Simulation summary

Sr3In2(SeO3)6 (R-3c) was studied in r2SCAN, where its mean atomic volume equals 16 Å³/atom.

HoCo2Ge2 (I4/mmm) was studied in r2SCAN, where its bulk resistivity times mean free path along the axis where the product is largest equals 19.3 ×10⁻¹⁶ Ω m².

RaZnOS (Cmcm) was studied in HSE06, where its calculated direct gap Eg^dir equals 3.30 eV, its bandgap calculated with spin–orbit coupling (SOC) equals 3.27 eV and its calculated lowest direct energy gap with spin–orbit effects equals 3.27 eV.

BaGa2Si2 (Cmcm) was studied in r2SCAN, where its formation energy per atom equals -0.4 eV atom⁻¹.

Mg2ScSe3 (C2/m) was studied in r2SCAN, where its electronic density of states at the Fermi level N(EF) equals 0.16 per eV per atom.

Within r2SCAN, ScZrRhIr (F-43m) is found to have an interband ε2 at 0.5 eV of 64, an interband ε2 at 0.75 eV of 44, an interband ε2 at 1 eV of 26, an interband ε2 at 1.25 eV of 19, an interband ε2 at 1.5 eV of 17 and an interband ε2 at 2 eV of 10.

Cu2ZnSiSe3S (Cm) was studied in r2SCAN, where its S NQCC (absolute value) equals 16.7 MHz and its highest S NQR frequency equals 8.61 MHz.

Within r2SCAN, Rb2Mg2HF5 (P4/mmm) is found to have a zz component of the Rb electric-field-gradient tensor in its principal axis system of 0.46 ×10²¹ V/m², an asymmetry parameter η of the Rb EFG tensor of 0.15, a Rb NQCC (absolute value) of 1.47 MHz, a highest Rb NQR frequency of 0.737 MHz, a zz component of the H electric-field-gradient tensor in its principal axis system of 0.46 ×10²¹ V/m² and an asymmetry parameter η of the H EFG tensor of 0.00.